According to PBEsol, BaGe$_{3}$Pd(100) surface (I4mm, #107) (4.5 Å film) has a density of electronic states g(E) within roughly 0.2 eV on either side of the Fermi level of 0.673 states/eV per atom.

According to r2SCAN, Au$_{3}$CuMg$_{4}$ (R$\bar{3}$m, #166) has a density of electronic states g(E) within roughly 0.2 eV on either side of the Fermi level of 0.273 states/eV per atom.

According to HSE12s, the (001) surface of MgZr3 (Pmmn) (11.0 Å film) has a density of electronic states g(E) within roughly 0.2 eV on either side of the Fermi level of 0.683 states/eV per atom.

At the PBEsol level, C$_{2}$Ge$_{2}$Nb$_{3}$Ti(11$\bar{2}$0) surface (P3m1, #156) (7.9 Å film) shows a density of electronic states g(E) within roughly 0.2 eV on either side of the Fermi level of 0.578 states/eV per atom.

According to MS-B86bl, AlCTa$_{2}$(11$\bar{2}$0) surface (R3m, #160) (9.2 Å film) has a density of electronic states g(E) within roughly 0.2 eV on either side of the Fermi level of 0.464 states/eV per atom.

At the HSEsol level, AgCu$_{3}$In(001) surface (P$\bar{1}$, #2) (12.1 Å film) shows a density of electronic states g(E) within roughly 0.2 eV on either side of the Fermi level of 0.300 states/eV per atom.

At the HSE12s level, Ag$_{2}$BaBi$_{2}$(100) surface (P4/nmm, #129) (4.9 Å film) (remark: doubtful) shows a density of electronic states g(E) within roughly 0.2 eV on either side of the Fermi level of 0.234 states/eV per atom.

According to SOGGA, AlCu$_{6}$Zn$_{5}$(010) surface (Cmmm, #65) (12.6 Å film) has a density of electronic states g(E) within roughly 0.2 eV on either side of the Fermi level of 0.296 states/eV per atom.

At the r2SCAN+rVV10 level, TiNbV (P4/nmm) shows a density of electronic states g(E) within roughly 0.2 eV on either side of the Fermi level of 1.433 states/eV per atom.

According to HISS, Cu$_{2}$ScY(110) surface (P4/mmm, #123) (4.7 Å film) (remark: doubtful) has a density of electronic states g(E) within roughly 0.2 eV on either side of the Fermi level of 0.714 states/eV per atom.

At the GAM level, AgAlCu$_{2}$(100) surface (Pmmn, #59) (12.9 Å film) shows a density of electronic states g(E) within roughly 0.2 eV on either side of the Fermi level of 0.372 states/eV per atom.

According to PBEsol, CaGa$_{2}$Mg$_{5}$(100) surface (Immm, #71) (10.1 Å film) (remark: doubtful) has a density of electronic states g(E) within roughly 0.2 eV on either side of the Fermi level of 0.429 states/eV per atom.

At the r2SCAN level, a (110) thin film of In$_{3}$PdSc$_{4}$ (about 9 Å thick (on the ordered crystal's own axes)) shows a density of electronic states g(E) within roughly 0.2 eV on either side of the Fermi level of 0.729 states/eV per atom.

At the vdW-DF2 level, AuRu$_{2}$Ti$_{3}$(110) surface (P4/mmm, #123) (8.6 Å film) shows a density of electronic states g(E) within roughly 0.2 eV on either side of the Fermi level of 0.985 states/eV per atom.

According to rVV10, a sheet of Li2RuBr6 (P-31m) (1 layer) has a density of electronic states g(E) within roughly 0.2 eV on either side of the Fermi level of 0.708 states/eV per atom, a near-E$_{F}$ spin polarization of -100 % and a maximum atom-resolved spin moment of 1.372 μB.

According to PBEsol, the (110) surface of CaAuGa (C2/m) (7.8 Å film) has a density of electronic states g(E) within roughly 0.2 eV on either side of the Fermi level of 0.709 states/eV per atom.

According to PBEsol, a (010) thin film of O$_{4}$TaTi (about 11 Å thick (on the ordered crystal's own axes), with Se for the outermost O) has a density of electronic states g(E) within roughly 0.2 eV on either side of the Fermi level of 0.379 states/eV per atom, a near-E$_{F}$ spin polarization of 72.83 % and a maximum atom-resolved spin moment of 0.578 μB.

At the HSE12s level, Au$_{2}$Sb (P6$_{3}$/mmc, #194) shows a density of electronic states g(E) within roughly 0.2 eV on either side of the Fermi level of 0.275 states/eV per atom.

At the r2SCAN level, the (100) surface of W4Cr5 (I4/mmm) (8.9 Å film) shows a density of electronic states g(E) within roughly 0.2 eV on either side of the Fermi level of 0.842 states/eV per atom.

According to r2SCAN, MgNiTi(100) surface (P4/nmm, #129) (7.5 Å film) has a density of electronic states g(E) within roughly 0.2 eV on either side of the Fermi level of 0.862 states/eV per atom.

At the HISS level, the (11-20) surface of Sc2N (P63mc) (9.6 Å film) shows a density of electronic states g(E) within roughly 0.2 eV on either side of the Fermi level of 0.631 states/eV per atom.

According to PBEsol, N$_{5}$Nb$_{3}$Ti$_{2}$(110) surface (I4/mmm, #139) (8.6 Å film) has a density of electronic states g(E) within roughly 0.2 eV on either side of the Fermi level of 0.452 states/eV per atom.

At the HSE12s level, the (110) surface of MgYAu2 (P4/mmm) (9.6 Å film) (remark: doubtful) shows a density of electronic states g(E) within roughly 0.2 eV on either side of the Fermi level of 0.452 states/eV per atom.

According to HSE12, the (001) surface of Zr2Ti2N3 (C2/m) (10.2 Å film) has a density of electronic states g(E) within roughly 0.2 eV on either side of the Fermi level of 0.230 states/eV per atom.